{"compound": "Ir substituting for one Al atom at a depth of 2.1 Å in Al/Ru-terminated RuAl(110)", "method": "rev-vdW-DF2", "h_Ir above the clean-surface top atomic plane [Å]": -2.00, "distance of Ir from the ideal lattice position [Å]": 0.12, "closest iridium–ruthenium contact distance [Å]": 2.61, "closest iridium–aluminum contact distance [Å]": 2.87, "Bader charge on Ir [e]": -0.52, "largest shift in a host atom's position [Å]": 0.14}